Computed values

| formula | symmetry | system | method | remark | formation energy [eV] |
|---|---|---|---|---|---|
| CoAu2CuSn4 | #156 | neutral Vac_Sn (next to 3 Au and 3 Cu), 32-site supercell, all Δμ = 0 relative to the elemental phases | PET-OMat-S (machine-learned potential) | - | 1.04 |
| barium yttrium oxide (BaY2O4) | #227 | neutral Y_i, 28-site supercell, all Δμ = 0 relative to the elemental phases | DFT-PBEsol | doubtful: the cell, or its vacuum, may be too small for this result | 2.51 |
| MgZn4 | #12 | neutral Vac_Mg, zinc-rich, 30 atoms/cell | DFT-r2SCAN | doubtful | 0.67 |
| Ba2Ag4SbAs3 | #115 | neutral Vac_As (4-fold site), 30-site supercell, all Δμ = 0 relative to the elemental phases | r2SCAN+D3(BJ)-ATM | doubtful: it includes the strain energy of another functional's geometry | 0.37 |
| Pt5Ag3 | #65 | neutral Pt_Ag (next to 4 Ag and 8 Pt), platinum-rich, 32 atoms/cell | PET-OMat-S (machine-learned potential) | - | 0.09 |
| Zr6InAl | Pm-3 | neutral Al-on-In antisite, 32-atom cell, from the pure elements | PBEsol+D3(BJ) | - | 0.14 |
| NbMo15 | #221 | neutral Nb_Mo (site 4 of 4), niobium-rich, 32 atoms/cell | DFT-PBEsol | - | -0.36 |
| ZnIrF6 | #148 | neutral Zn_Ir, 32-site supercell, all Δμ = 0 relative to the elemental phases | DFT-PBEsol | - | -1.75 |
| YSc3Al2N6 | #12 | neutral Y_Sc (site 2 of 2), 36-site supercell, all Δμ = 0 relative to the elemental phases | DFT-HSE06 | doubtful: it includes the strain energy of another functional's geometry | 0.87 |
| CoNi2Cu3Al6 | Cmmm | neutral Al-on-Cu antisite (next to 8 Al, 3 Cu and 3 Ni), 24-atom cell, from the pure elements | PET-OMat-S (machine-learned potential) | - | 1.14 |
| TaNbC | #156 | neutral Ta_Nb, 27-site supercell, all Δμ = 0 relative to the elemental phases | DFT-r2SCAN | - | -0.13 |
| Ti5Ga2Sn | #69 | neutral Sn_Ti (site 3 of 3), 32-site supercell, all Δμ = 0 relative to the elemental phases | BEEF-vdW | doubtful: it includes the strain energy of another functional's geometry | 1.28 |
| lutetium oxysulfide (Lu2O2S) | #164 | neutral O_i, 30-site supercell, all Δμ = 0 relative to the elemental phases | SCAN+rVV10 | doubtful: it includes the strain energy of another functional's geometry | -0.53 |
| Cr2MoVO6 | #146 | neutral Va_V, 40-site supercell, all Δμ = 0 relative to the elemental phases | DFT-r2SCAN | doubtful: it includes the strain energy of another functional's geometry | 3.61 |
| RbMgIrCl6 | P312 | neutral F interstitial, 27-atom cell, from the pure elements | DFT-r2SCAN | - | -1.39 |
| Nb2NiAl3 | #194 | neutral Al_Ni, 36-site supercell, all Δμ = 0 relative to the elemental phases | DFT-r2SCAN | - | 0.80 |
| YNi4Sb2 | P42/mnm | neutral Sb-on-Y antisite, 28-atom cell, from the pure elements | DFT-HSE06 | doubtful: it includes the strain energy of another functional's geometry | 4.24 |
| In4GaTe3Se2 | #8 | neutral Vac_Te (site 2 of 3), 30-site supercell, all Δμ = 0 relative to the elemental phases | DFT-r2SCAN | doubtful: it includes the strain energy of another functional's geometry | 0.85 |
| WMo3S6Te2 | #6 | neutral Te_i, 24-site supercell, all Δμ = 0 relative to the elemental phases | PET-OMAD-S (machine-learned potential) | doubtful: it includes the strain energy of another functional's geometry | 2.29 |
| GaAl2As2Sb | Imm2 | neutral Al-on-Sb antisite, 30-atom cell, from the pure elements | DFT (LDA) | doubtful: it includes the strain energy of another functional's geometry | 2.35 |
| Pd5Cu5B2 | #216 | neutral Vac_Cu (14-fold site), 24-site supercell, all Δμ = 0 relative to the elemental phases | BEEF-vdW | doubtful: it includes the strain energy of another functional's geometry | 0.94 |
| In4NAs2Sb | #160 | neutral Sb_In (next to 1 As and 3 N), 32-site supercell, all Δμ = 0 relative to the elemental phases | BEEF-vdW | doubtful: it includes the strain energy of another functional's geometry | 0.86 |
| Cr5Te6Se2 | #12 | neutral Te_Cr (next to 2 Se and 4 Te), 26-site supercell, all Δμ = 0 relative to the elemental phases | SevenNet-0 (machine-learned potential) | - | 1.68 |
| Pt3S2Se2Te2 | #12 | neutral Se_Te, 27-site supercell, all Δμ = 0 relative to the elemental phases | HSE06+D3(BJ) | doubtful: it includes the strain energy of another functional's geometry | 0.03 |